Compound  Symmetry  Functional  E_form [eV atom⁻¹]
Ti2Fe3Sb  P-3m1  PBEsol  -0.36